DFT results

Task: estimate the r²SCAN result for HfTa2NbO8 [Imm2, orthorhombic].
Answer: maximum first-shell Ta–neighbour separation r_max 2.104 Å

Task: estimate the GGA-PBE result for NaLiTaNbO6 [C2, monoclinic] (-1.5% uniaxial strain along [001]).
Answer: maximum first-shell Ta–neighbour separation r_max 2.054 Å and mean ε_trans 0.113 %

Task: estimate the r2SCAN+D3(BJ) result for TaPtS4 [P2/m, monoclinic] (at 1 GPa).
Answer: maximum first-shell Ta–neighbour separation r_max 2.473 Å and relative change in volume ΔV/V0 -2.602 %

Q: What does GGA-PBEsol give for YTaO4 [P21] (+1% biaxial strain in the (001) plane)?
A: The maximum first-shell Ta–neighbour separation r_max is 2.170 Å and the perpendicular strain ε⊥ along the (001) normal is -0.918 %.

Task: estimate the GGA-PBE result for Ta2AsP [Imm2, orthorhombic] (-0.5% uniaxial strain along [010]).
Answer: maximum first-shell Ta–neighbour separation r_max 2.623 Å and mean ε_trans 0.185 %

Q: What does GGA-PBEsol give for TaNb5As2P4 [Imm2, orthorhombic]?
A: The maximum first-shell Ta–neighbour separation r_max is 2.542 Å.

Q: What does GGA-PBEsol give for TaNbO5 [Pmc2_1, orthorhombic] (-1.2% biaxial strain in the (010) plane)?
A: The maximum first-shell Ta–neighbour separation r_max is 2.050 Å and the perpendicular strain ε⊥ along the (010) normal is -0.014 %.

Task: estimate the GGA-PBE result for TaW2 [Fmmm].
Answer: maximum first-shell Ta–neighbour separation r_max 2.809 Å

Task: estimate the GGA-PBEsol result for HfTa2Nb3C6 [Cm, monoclinic] (-1.5% biaxial strain in the (100) plane).
Answer: maximum first-shell Ta–neighbour separation r_max 2.217 Å and perpendicular strain ε⊥ along the (100) normal 1.069 %

Task: estimate the GGA-PBE result for Y2TaNbO8 [Immm, orthorhombic] (at 5 GPa).
Answer: maximum first-shell Ta–neighbour separation r_max 2.045 Å and relative change in volume ΔV/V0 -2.808 %

Q: What does GGA-PBE give for TaNbAsP [Imm2]?
A: The maximum first-shell Ta–neighbour separation r_max is 2.629 Å.

Q: What does GGA-PBE give for ZrTaC2 [Pmm2, orthorhombic] (-0.5% biaxial strain in the (010) plane)?
A: The maximum first-shell Ta–neighbour separation r_max is 2.287 Å and the perpendicular strain ε⊥ along the (010) normal is 0.274 %.

Q: What does GGA-PBE give for TaNbP2 [Imm2, orthorhombic]?
A: The maximum first-shell Ta–neighbour separation r_max is 2.547 Å.

Q: What does r²SCAN give for W12TaMo [P-1, triclinic]?
A: The maximum first-shell Ta–neighbour separation r_max is 2.775 Å.

Task: estimate the GGA-PBEsol result for HfTa2TiSi4 [Pmmm, orthorhombic] (at 20 GPa).
Answer: maximum first-shell Ta–neighbour separation r_max 2.897 Å and relative change in volume ΔV/V0 -9.703 %

Q: What does GGA-PBEsol give for TaNbB2 [Amm2] (+3% uniaxial strain along [100])?
A: The maximum first-shell Ta–neighbour separation r_max is 2.535 Å and the mean ε_trans is -0.652 %.

Task: estimate the r²SCAN result for TiNb2TaO8 [Pm, monoclinic] (+1.6% biaxial strain in the (010) plane).
Answer: maximum first-shell Ta–neighbour separation r_max 2.045 Å and perpendicular strain ε⊥ along the (010) normal -1.233 %

Q: What does GGA-PBE give for TaNb3P4 [Pm, monoclinic] (-0.5% uniaxial strain along [001])?
A: The maximum first-shell Ta–neighbour separation r_max is 2.647 Å and the mean ε_trans is 0.182 %.

Q: What does GGA-PBEsol give for LaYTa2O8 [C2] (-1.6% biaxial strain in the (100) plane)?
A: The maximum first-shell Ta–neighbour separation r_max is 1.957 Å and the perpendicular strain ε⊥ along the (100) normal is 1.262 %.

Q: What does r²SCAN give for Ta10Ge3Si3 [Fmm2, orthorhombic] (-1% uniaxial strain along [100])?
A: The maximum first-shell Ta–neighbour separation r_max is 3.188 Å and the mean ε_trans is 0.290 %.

Task: estimate the GGA-PBEsol result for AlTaO4 [Pbcn].
Answer: maximum first-shell Ta–neighbour separation r_max 2.077 Å

Q: What does GGA-PBE give for Ta2VNbO10 [Amm2]?
A: The maximum first-shell Ta–neighbour separation r_max is 2.037 Å.

Q: What does GGA-PBEsol give for TaMn3Zn4 [Cmmm, orthorhombic] (+1.5% biaxial strain in the (100) plane)?
A: The maximum first-shell Ta–neighbour separation r_max is 2.778 Å and the perpendicular strain ε⊥ along the (100) normal is -2.562 %.

Q: What does GGA-PBE give for Ta2NbAl9 [Fmmm] (+0.8% uniaxial strain along [001])?
A: The maximum first-shell Ta–neighbour separation r_max is 2.891 Å and the mean ε_trans is -0.107 %.